| formula | space group | method | cell volume per atom [Å3/atom] |
|---|---|---|---|
| monoclinic barium zinc mercury phosphide (Ba3ZnHgP4) | #8 | N12 | 25.7 |
| monoclinic In5AsSb4 | #8 | r2SCAN | 33.8 |